Computed values

## UIrAl(10-10) slab (P-62m, no. 189), 11.8 Å film
r²SCAN results
remark: doubtful: it includes the strain energy of another functional's geometry
γ_surf: 1.70 J/m²

## β-osmium tetraphosphide(001) slab, 18.7 Å film
HISS results
remark: doubtful: it includes the strain energy of another functional's geometry
γ_surf: 1.93 J/m²

## YCu4Zn2(101) slab (I4/mmm, no. 139), 7.8 Å film
r²SCAN+SOC results
remark: doubtful: it includes the strain energy of another functional's geometry
γ_surf: 1.59 J/m²

## ordered Hg0.5Zn0.5Te(110) slab (I-42d, no. 122), 13.4 Å film
PBEsol results
γ_surf: 0.25 J/m²

## ordered Mg0.5Zn0.5Sc(110) slab (P4mm, no. 99), 11.1 Å film
PET-OMAD-S (machine-learned potential) results
γ_surf: 1.07 J/m²

## MnGaB(110) slab (Cmmm, no. 65), 5.5 Å film
HSEsol results
remark: doubtful: it includes the strain energy of another functional's geometry
γ_surf: 1.35 J/m²

## Sc4ZrZn (P4/mmm), (110) surface, 9.1 Å film
HISS results
remark: doubtful: it includes the strain energy of another functional's geometry
γ_surf: 1.28 J/m²

## L12 YPd3(111) slab (Pm-3m, no. 221), 11.7 Å film
MS1 results
remark: doubtful: it includes the strain energy of another functional's geometry
γ_surf: 1.46 J/m²

## Cu2ZnBr4(101) slab (I-42m, no. 121), 10.0 Å film
LDA results
remark: doubtful: it includes the strain energy of another functional's geometry
γ_surf: 0.24 J/m²

## BaPdNiZn (R3m), (11-20) surface, 8.6 Å film
SevenNet-0 (machine-learned potential) results
γ_surf: 0.72 J/m²

## HfTiNbSn(110) slab (P4mm, no. 99), 9.9 Å film
PET-OMat-S (machine-learned potential) results
γ_surf: 1.47 J/m²

## CoAl3(10-10) slab (P-3m1, no. 164), 14.6 Å film
HSE06 results
remark: doubtful: it includes the strain energy of another functional's geometry
γ_surf: 0.74 J/m²

## CaLa4Au5 (P4/mmm), (101) surface, 10.8 Å film
r²SCAN+SOC results
remark: doubtful: it includes the strain energy of another functional's geometry
γ_surf: 1.03 J/m²

## CoNiInSb(100) slab (P2_1, no. 4), 14.6 Å film
HSE12s+SOC results
remark: doubtful: it includes the strain energy of another functional's geometry
γ_surf: 0.26 J/m²

## Co2Pt5Ni3(100) slab (C2/m, no. 12), 16.3 Å film
PET-OMat-S (machine-learned potential) results
γ_surf: 2.34 J/m²

## V3Mn2Al2(10-11) slab (R-3m, no. 166), 7.0 Å film
PET-OMat-S (machine-learned potential) results
γ_surf: 2.84 J/m²

## MgBe2Se3(010) slab (Cc, no. 9), 17.3 Å film
revTPSS results
remark: doubtful: it includes the strain energy of another functional's geometry
γ_surf: 0.49 J/m²

## TmAuSn (F-43m), (110) surface, 4.7 Å film
PBEsol+SOC results
γ_surf: 1.04 J/m²

## NaSmSe2 (R-3m), (11-20) surface, 4.2 Å film
r²SCAN results
remark: doubtful: it includes the strain energy of another functional's geometry
γ_surf: 0.61 J/m²

## MgCd3Se3Te(11-20) slab (P3m1, no. 156), 6.5 Å film
MACE-MPA-0 (machine-learned potential) results
γ_surf: 0.26 J/m²

## Fe3Co2Pd(110) slab (P4/mmm, no. 123), 7.7 Å film
SevenNet-0 (machine-learned potential) results
γ_surf: 1.79 J/m²

## MnB4 (manganese tetraboride) (Pnnm, no. 58), (010) surface, 13.3 Å film
r²SCAN results
remark: doubtful
γ_surf: 3.99 J/m²

## InAu3Sn3(0001) slab (R-3, no. 148), 11.9 Å film
HSE06 results
remark: doubtful: it includes the strain energy of another functional's geometry
γ_surf: 0.33 J/m²

## Hf4IrAu (P4/mmm), (110) surface, 9.1 Å film
r²SCAN+D3(BJ) results
remark: doubtful: it includes the strain energy of another functional's geometry
γ_surf: 2.26 J/m²